Simulation summary

Formula	Space group	Functional	abs. cross section per particle volume (small sphere in water, 400–700 nm) [μm²/μm³]	abs. cross section per particle volume (small sphere in water, 700–1350 nm) [μm²/μm³]
rhombohedral RhAu6Zn12	R-3m	DFT-r2SCAN	12	3.2